Simulation summary

Crystal	Space group	System	Theory	Remark	Result
ScTi2N	Cmmm	interstitial C	DFT (PBEsol)	-	binding energy of one added C atom 0.74 eV; volume that one added C atom takes up 5.9 Å³; change of the cell's net moment with one C atom added 0.00 μB
Bi₄InPd₁₅	P4/mmm, tetragonal	carbon in an interstitial position (Cᵢ)	DFT (r2SCAN)	-	binding energy of one added C atom -2.07 eV; volume that one added C atom takes up 10.9 Å³; change of the cell's net moment with one C atom added 0.00 μB
L12 trinickel silicide	-	carbon in an interstitial position (Cᵢ)	DFT (r2SCAN)	in a cell of 16 atoms	binding energy of one added C atom -2.25 eV; volume that one added C atom takes up 9.3 Å³
L12 Ni₃Ge	-	carbon in an interstitial position (Cᵢ)	DFT (PBEsol)	-	binding energy of one added C atom -0.97 eV; volume that one added C atom takes up 8.7 Å³; change of the cell's net moment with one C atom added 0.00 μB